Calculated properties

| crystal | symmetry | case | functional | remark | result |
|---|---|---|---|---|---|
| tetragonal MgNbPt2 | P4/mmm | - | DFT (LDA) | - | cell volume per atom 15.3 Å^3/atom |
| rhombohedral Li2NbPO6 | R-3 | - | SevenNet-0 (machine-learned potential) | - | B0 181 GPa |
| tetragonal barium molybdate(VI) | - | - | DFT (r2SCAN) | - | softest optical mode frequency at q = 0 (negative if unstable) 77.15 cm^-1; ⟨ε∞⟩ 3.376; long-wavelength index of refraction (isotropic average) 1.837; extraordinary minus ordinary refractive index -0.006 |
| rhombohedral Ge3Si | R3m | - | PET-OMAD-S (machine-learned potential) | without LO-TO splitting | highest optical phonon frequency at Γ 387 cm^-1 |
| CuAl | Pnma | on the lattice of AuAl | DFT-PBEsol | - | softest optical mode frequency at q = 0 (negative if unstable) 47.08 cm^-1 |
| BaZn2Al3 | P6/mmm | - | DFT (r2SCAN) | - | cell volume per atom 20.8 Å^3/atom |
| Fe2AlGe | Fm-3m | - | DFT-PBEsol | without LO-TO splitting | highest optical phonon frequency at Γ 357 cm^-1 |
| Mg2PdNi | P4/mmm | - | TPSS | doubtful | avg. Fermi velocity vF 6.043 10⁵ m/s |
| monoclinic ScAlPAs | Cm | - | DFT-PBEsol | without LO-TO splitting | highest optical phonon frequency at Γ 392 cm^-1 |
| tetragonal LiTaN2 | I-42d | - | PET-MAD-S 1.6 (machine-learned potential) | without LO-TO splitting | highest optical phonon frequency at Γ 883 cm^-1 |
| rhombohedral Ba2HgO3 | R-3m | - | DFT-PBEsol | - | long-wavelength index of refraction (isotropic average) 2.021; extraordinary minus ordinary refractive index 0.204 |
| trigonal SrCaCdI6 | P312 | - | mBEEF | doubtful: it includes the strain energy of another functional's geometry | energy relative to the composition-weighted average of Ca2CdI6 and Sr2CdI6 in their P-31m forms 0.816 meV per atom |